Simulation summary

Calculations on a Zn atom (bonded to 3 O; to 4 O without the defect; 2.54 Å from the defect) at an O vacancy (charge +2; the missing O was bonded to 1 Ga and 2 Zn; nearest metals Zn at 2.4 Å, Zn at 2.5 Å, Ga at 2.7 Å, In at 2.9 Å and Ga at 3.4 Å) in amorphous oxide with a metal composition of In:Ga:Zn = 5:1:3 with HSE06 on r2SCAN geometries (remark: such values missed their lab check; a learned potential made the glass) yield a zinc-67 quadrupolar coupling C_Q of 58.1 MHz. Calculations on an inhibitor layer of butanethiol (bound by BuSH → C4H9S* + ½ H2) on clean Ru(0001) (in-plane cell area 1.57 nm²) with RPBE//r2SCAN+rVV10 (remark: r2SCAN+rVV10 missed its lab check on layers' densities and losses) yield a θ_sat, until sites run out or further molecules gain over 2.0 eV less than the first of 5.7 molecules per nm². With ωB97M-V/C-PCM//B3LYP-D4 with no outer waters and a literature proton hydration energy, we obtain for the ionization equilibrium [Ga(C₂H₆O₇P₂)(H₂O)₄]⁺ ⇌ H⁺ + [Ga(C₂H₆O₇P₂)(OH)(H₂O)₃] in aqueous media (ligand, in any protonation state: 1-hydroxyethane-1,1-diphosphonate) (remark: the same calculation in ωB97M-V/SMD missed its lab check) a pKa (25 °C) of -0.5. With B2GP-PLYP-D3(BJ)//ωB97X-D3(BJ), we obtain for the gas-phase dissociation CuCl(PMe3) → Cu(PMe3) + Cl (remark: not checked against measurements) a ΔE_diss(0 K) of 5.20 eV.